DFT results

| Formula | Space group | Functional | G-modulus [GPa] | Young modulus [GPa] | Poisson's ratio | D_calc [g/cm3] | Bulk modulus [GPa] | Universal anisotropic index |
|---|---|---|---|---|---|---|---|---|
| cubic MgNi2Sn | Fm-3m | DFT-r2SCAN | 54.6 | 144 | 0.32 | 7.58 | 130 | 2.0 |
| orthorhombic CeO5Rh2 | Pnma | DFT-r2SCAN | 77.2 | 207 | 0.34 | 7.78 | 217 | 0.25 |
| Zr3Co8Ga | R3m | DFT-r2SCAN | 44.9 | 123 | 0.37 | 8.35 | 162 | 1.3 |
| hexagonal Ni3Pt2Y | P6/mmm | DFT-r2SCAN | 76.3 | 200 | 0.31 | 11.8 | 175 | 0.22 |
| C9H4OF4 | P1 | r²SCAN+rVV10 | 6.3 | 16.6 | 0.31 | 1.83 | 13.2 | 5.9 |
| monoclinic La2N4Y3 | C2/m | DFT-r2SCAN | 69.1 | 168 | 0.22 | 6.17 | 97.9 | 0.17 |
| L21 Co2GeTi | - | DFT-r2SCAN | 99.3 | 255 | 0.29 | 8.10 | 199 | 0.61 |
| orthorhombic MnPW | Pnma | DFT-r2SCAN | 111 | 286 | 0.29 | 11.9 | 221 | 0.48 |
| orthorhombic SSb3Sc4 | Cmmm | DFT-r2SCAN | 46.8 | 116 | 0.24 | 5.09 | 75.3 | 0.62 |
| SrPd3Zn2 | P6/mmm | DFT-r2SCAN | 48.6 | 126 | 0.30 | 8.16 | 103 | 0.04 |
| monoclinic C8H18Si2 | P2_1/c | r²SCAN+rVV10 | 4.4 | 11.2 | 0.28 | 1.02 | 8.5 | 0.61 |
| orthorhombic PPt2 | Cmc2_1 | DFT-r2SCAN | 53.1 | 144 | 0.36 | 15.2 | 170 | 0.66 |
| monoclinic BiInS2Te | P2_1/m | r²SCAN+rVV10 | 18.9 | 47.1 | 0.25 | 6.04 | 27.4 | 1.5 |
| orthorhombic AuCa | Pnma | DFT-r2SCAN | 21.9 | 57.9 | 0.32 | 7.84 | 53.0 | 0.45 |
| Co3InSnS2 | R-3m | DFT-r2SCAN | 67.8 | 170 | 0.25 | 7.30 | 114 | 0.14 |
| SrPt2ZnAl | I-4m2 | DFT-r2SCAN | 28.1 | 77.1 | 0.37 | 9.59 | 98.2 | 0.39 |
| tetragonal GaLa5Zn4 | P4/mmm | DFT-r2SCAN | 26.4 | 67.4 | 0.27 | 6.41 | 49.7 | 0.62 |
| tetragonal Ga6MoTi | P4/mmm | DFT-r2SCAN | 83.8 | 207 | 0.24 | 7.73 | 131 | 0.42 |
| ScNiAl | Pnma | DFT-r2SCAN | 41.8 | 112 | 0.34 | 4.59 | 116 | 1.8 |
| triclinic C7H7IN2O3 | P-1 | r²SCAN+rVV10 | 6.7 | 17.6 | 0.31 | 2.26 | 12.4 | 16 |
| hexagonal Ba2Mg6Si3 | P-62m | DFT-r2SCAN | 32.3 | 77.5 | 0.20 | 2.93 | 43.1 | 0.05 |
| tetragonal CaPt4Zn8 | I4/mmm | DFT-r2SCAN | 47.0 | 125 | 0.33 | 10.8 | 125 | 1.5 |
| orthorhombic Ca2MnO3 | Immm | r²SCAN+U | 74.2 | 187 | 0.26 | 3.96 | 128 | 0.09 |
| CrMn2AsN | I-42m | DFT-r2SCAN | 49.2 | 124 | 0.26 | 6.25 | 84.3 | 0.34 |